| Compound | System | Theory | Remark | Thermodynamic energy threshold E<sub>thr</sub> at 0 K [eV] |
|---|---|---|---|---|
| reaction SnH<sub>3</sub>(SH)(g) + e⁻ → SnH<sub>3</sub>⁺(g) + SH(g) + 2e⁻ | - | B2GP-PLYP-D3(BJ)//ωB97X-D3(BJ) | not checked against measurements | 10.65 |
| the gas-phase dissociative ionization e⁻ + WO(OH)2 → WO(OH) + OH⁺ + 2 e⁻ | - | PBE0-D3(BJ)//ωB97X-D3(BJ) | not checked against measurements | 18.04 |
| gas-phase dissociative electron attachment e⁻ + 1-C6H12 → nPr⁻ + allyl | parent molecule: 1-hexene, allyl: allyl radical | ωB97M-V//ωB97X-D3(BJ) | not checked against measurements | 3.19 |
| gas-phase dissociative ionization e⁻ + SnCl4(NHMe2) → SnCl4 + HNMe2⁺ + 2 e⁻ | - | ωB97M-V//ωB97X-D3(BJ) | not checked against measurements | 9.03 |
| the gas-phase ion-pair formation e⁻ + SiCl2(NHMe2) → SiCl2⁻ + HNMe2⁺ + e⁻ | - | ωB97M-V//ωB97X-D3(BJ) | not checked against measurements | 8.29 |
| reaction Nb(SiH<sub>3</sub>)Cl<sub>4</sub>(g) + e⁻ → Nb(SiH<sub>3</sub>)Cl<sub>3</sub>⁺(g) + Cl(g) + 2e⁻ | - | PBE0-D3(BJ)//ωB97X-D3(BJ) | not checked against measurements | 10.99 |
| negative-ion formation pathway Mo(OH) + e⁻ → OH⁻ + Mo in the gas phase | - | ωB97M-V//ωB97X-D3(BJ) | not checked against measurements | 1.91 |
| gas-phase dissociative electron attachment e⁻ + PtHMe3 → PtMe3 + H⁻ | - | ωB97M-V//ωB97X-D3(BJ) | not checked against measurements | 1.56 |
| the gas-phase dissociative ionization e⁻ + Ir(CNMe) → Ir⁺ + CNMe + 2 e⁻ | CNMe: methyl isocyanide | PBE0-D3(BJ)//ωB97X-D3(BJ) | not checked against measurements; a ground state's spin is unsure | 11.70 |
| electron-attachment-induced dissociation of gaseous TiF into F⁻ and a neutral titanium atom | - | CCSD(T)//ωB97X-D3(BJ) | not checked against measurements; a ground state's spin is unsure | 2.36 |
| gas-phase dissociative ionization e⁻ + ZnH(iPr) → Zn(iPr) + H⁺ + 2 e⁻ | - | r2SCAN-D4//ωB97X-D3(BJ) | not checked against measurements | 16.75 |
| the gas-phase dissociative ionization e⁻ + Nb(SiH3)F4 → NbF4⁺ + SiH3 + 2 e⁻ | - | B2GP-PLYP-D3(BJ)//ωB97X-D3(BJ) | not checked against measurements | 10.00 |
| dissociative (e,2e) ionization of gas-phase LaH<sub>2</sub>(OH) to OH⁺ and neutral LaH<sub>2</sub> | - | B2GP-PLYP-D3(BJ)//ωB97X-D3(BJ) | not checked against measurements | 18.34 |
| gas-phase dipolar dissociation e⁻ + HfF<sub>4</sub>(C<sub>2</sub>H<sub>4</sub>) → HfF<sub>4</sub>⁻ + C<sub>2</sub>H<sub>4</sub>⁺ + e⁻ | - | ωB97M-V//ωB97X-D3(BJ) | not checked against measurements | 10.22 |
| formation of the loosely bound complex CHF<sub>2</sub>CHF⁻ and a free H atom by DEA to CH<sub>2</sub>FCHF<sub>2</sub> in the gas phase | parent molecule: 1,1,2-trifluoroethane | PBE0-D3(BJ)//ωB97X-D3(BJ) | not checked against measurements | 2.41 |
| gas-phase dissociative electron attachment e⁻ + TeMe(NHMe) → TeMe⁻ + NHMe | - | B2GP-PLYP-D3(BJ)//ωB97X-D3(BJ) | not checked against measurements | 0.32 |
| gas-phase ion-pair formation e⁻ + InBr3(PMe3) → InBr2(PMe3)⁺ + Br⁻ + e⁻ | - | B2GP-PLYP-D3(BJ)//ωB97X-D3(BJ) | not checked against measurements | 6.49 |
| O atom elimination from GeOCl upon gas-phase electron capture to leave the GeCl⁻ anion | - | r2SCAN-D4//ωB97X-D3(BJ) | not checked against measurements | 2.89 |
| I atom elimination from TiOI upon gas-phase electron capture to leave the TiO⁻ anion | - | B2GP-PLYP-D3(BJ)//ωB97X-D3(BJ) | not checked against measurements | 2.23 |
| gas-phase dissociative ionization e⁻ + GeMe3(OH) → GeMe2(OH) + CH3⁺ + 2 e⁻ | - | r2SCAN-D4//ωB97X-D3(BJ) | not checked against measurements | 13.27 |
| I atom elimination from SnOI<sub>2</sub> upon gas-phase electron capture to leave the SnOI⁻ anion | - | CCSD(T)//ωB97X-D3(BJ) | not checked against measurements | -1.59 |
| gas-phase ion-pair formation e⁻ + AlMe(vinyl) → Al(vinyl)⁺ + CH3⁻ + e⁻ | - | r2SCAN-D4//ωB97X-D3(BJ) | not checked against measurements | 9.71 |
| the gas-phase dissociative electron attachment e⁻ + TeHMe → TeH⁻ + CH3 | - | r2SCAN-D4//ωB97X-D3(BJ) | not checked against measurements | 0.04 |
| gas-phase ion-pair formation e⁻ + NEt → H2CN⁺ (rearranged) + CH3⁻ + e⁻ | parent molecule: ethylnitrene | ωB97M-V//ωB97X-D3(BJ) | not checked against measurements | 8.31 |
| Cl⁻ + ZrCl<sub>2</sub>(NCO)⁺ ion-pair channel of gas-phase ZrCl<sub>3</sub>(NCO) under electron impact | - | r2SCAN-D4//ωB97X-D3(BJ) | not checked against measurements | 8.96 |
| the gas-phase dissociative electron attachment e⁻ + CH2NH2 → NH2CH + H⁻ | parent molecule: aminomethyl radical | CCSD(T)//ωB97X-D3(BJ) | not checked against measurements | 2.36 |
| the gas-phase dissociative electron attachment e⁻ + SnEt2 → SnEt + C2H5⁻ | - | B2GP-PLYP-D3(BJ)//ωB97X-D3(BJ) | not checked against measurements | 2.47 |
| dissociative (e,2e) ionization of gas-phase Sc(NCO)<sub>3</sub> to NCO⁺ and neutral Sc(NCO)<sub>2</sub> | - | ωB97M-V//ωB97X-D3(BJ) | not checked against measurements | 16.85 |
| gas-phase dissociative electron attachment e⁻ + LaCl3(NHMe2) → LaCl3⁻ + HNMe2 | - | ωB97M-V//ωB97X-D3(BJ) | not checked against measurements | 0.08 |
| gas-phase DEA reaction InHFCl + e⁻ → InHCl + F⁻ | - | ωB97M-V//ωB97X-D3(BJ) | not checked against measurements | 1.47 |
| the gas-phase dissociative electron attachment e⁻ + NiCl2(OH2) → NiCl(OH2) + Cl⁻ | - | PBE0-D3(BJ)//ωB97X-D3(BJ) | not checked against measurements | -0.09 |
| the gas-phase ion-pair formation e⁻ + WH2Cl2 → WHCl2⁺ + H⁻ + e⁻ | - | CCSD(T)//ωB97X-D3(BJ) | not checked against measurements | 10.25 |